According to TM, the (111) surface of TaH2 (space group Fm-3m) (15.6 Å film) has a DOS within ~0.2 eV of EF of 0.377 states/eV per atom. At the DFT-PBEsol level, a Hg-for-Ge substitution (Hg(Ge)) in rhombohedral ordered Sn0.25Ge0.75Te (space group #160) (1-in-12 replacement) shows an energy of substitution of 0.10 eV. At the DFT-PBEsol level, an Al-for-Zn substitution (Al(Zn)) in trigonal YCuZn (space group #157) (1-in-9 replacement) shows a DOS within ~0.4 eV of EF of 0.687 states/eV per atom. According to PET-OMat-S (machine-learned potential), orthorhombic LaPtAuAl5 (space group #44) has a bulk modulus B of 93 GPa. According to DFT-r2SCAN, a (110)-oriented tetragonal Ta5W4Ru surface (space group #123) (4.5-Å-thick slab) has a ⟨dNN⟩ of 2.621 angstrom, a slab thickness between the outermost nuclei of 2.239 angstrom and a closest atom–atom distance of 2.557 angstrom. At the DFT-PBEsol level, a (100)-oriented orthorhombic Fe2Pt3 surface (space group #43) (6.9-Å-thick slab) shows a surface energy γ of 1.74 J/m². At the DFT-r2SCAN level, a N-for-O substitution (N(O)) (3-fold site) in trigonal BaHfV2O8 (space group #164) (doped with 12.5% nitrogen) shows a total spin moment ms of the cell of 1 μ_B and a maximum spin magnetic moment on a single atom of 0.628 μ_B. According to r2SCAN+D3(BJ)-ATM, a P-for-O substitution (P(O)) (site 2 of 5) in triclinic Li4MoO5 (space group #2) (1-in-20 replacement) has a total spin moment ms of the cell of 1 μ_B. At the optB86b-vdW level, a sheet of monoclinic V2MnBr6 (space group #12) (thickness of 2 layers) (remark: not the ground state) shows a maximum spin magnetic moment on a single atom of 4.404 μ_B. According to DFT-HSE06, Al substituting for Ge in stannite Cu2CdGeSe4 (space group I-42m) (1 in 4) (remark: doubtful) has a calculated largest energy gap near the Fermi level of 0.956 eV. In experiments on undoped Cu2CdGeSe4 (stannite, I-42m), the band gap is 1.29 eV (300 K, indirect). According to DFT-r2SCAN, a (100)-oriented tetragonal ScRu4Sn3 surface (space group #139) (6.7-Å-thick slab) has a calculated energy band gap of 0.00 eV. At the DFT-r2SCAN level, neutral antisite Zn on the Hg sublattice (Zn(Hg)) (site 3 of 3) in tetragonal CdHg6ZnS8 (space group #111) (32-atom simulation cell) shows an average outward displacement of the defect's nearest neighbors of -0.178 angstrom and a maximum host-atom displacement of 0.181 angstrom. At the vdW-DF2 level, a neutral Ti-on-Hf antisite in Hf3Ti4TaN8 (space group R-3m) (32-atom cell, from the pure elements) (remark: doubtful: it includes the strain energy of another functional's geometry) shows an energy of formation of -0.61 eV. According to TASK, a (010)-oriented monoclinic MgPb3S3Se surface (space group #8) (6.1-Å-thick slab) has a calculated Eg^dir of 1.566 eV. At the DFT-PBEsol level, a (100)-oriented tetragonal PtNi2Cu5 surface (space group #139) (9.0-Å-thick slab) shows a work function φ of 5.04 eV. At the SevenNet-l3i5 (machine-learned potential) level, tetragonal FeCo4Sb4 (space group #87) (remark: doubtful: the cell and its end members may not have kept one structure) shows an enthalpy of mixing ΔH_mix from the I4/m end members Fe5Sb4 and Co5Sb4 of -24.23 meV per atom.